Simulation summary

According to LDA, monoclinic Zr<sub>8</sub>AgAuIn<sub>2</sub> [C2/m] (remark: doubtful: it includes the strain energy of another functional's geometry) has an energy of formation of -0.25 eV per atom.
According to PBEsol, cubic ZrIrCuAl [F-43m] has an energy of formation of -0.63 eV per atom.
According to optB88-vdW, rhombohedral Y<sub>2</sub>SbTe [R3m] has an energy of formation of -1.30 eV per atom.
At the HSE06 level, Hf2Ti3Rh [R-3m] (remark: doubtful: it includes the strain energy of another functional's geometry) shows an energy of formation of -0.37 eV per atom.
At the LDA level, cubic La<sub>3</sub>InS [Pm-3m] shows an energy of formation of -0.97 eV per atom.
At the PBEsol level, Sc3HfSn2C2 [P3m1] shows an energy of formation of -0.80 eV per atom.
At the HSE06 level, L12 Pt<sub>3</sub>Cu (remark: doubtful: it includes the strain energy of another functional's geometry) shows an energy of formation of -0.17 eV per atom.
At the HSE06 level, hexagonal MoCu [P6<sub>3</sub>/mmc] shows an energy of formation of 1.25 eV per atom.